Computed values

[DFT-HSE06] α-Al₂O₃ (space group #167), Ge_Al center, q = -1: Ge–O distance to the 3 nearest O neighbors = 2.06 Å, Ge–O bond-stretching stiffness for each of the 3 O atoms closest to Ge = 4.1 eV/Å², Ge–O distance (4th to 6th nearest O atoms) = 2.29 Å, k_stretch(Ge–O) for the 4th–6th nearest O = 0.8 eV/Å²
[DFT-r2SCAN] MgO (space group Fm-3m), Ge on Mg's site, neutral: Ge–O distance to the 6 nearest O neighbors = 2.23 Å, Ge–O bond-stretching stiffness for each of the 6 O atoms closest to Ge = 1.1 eV/Å²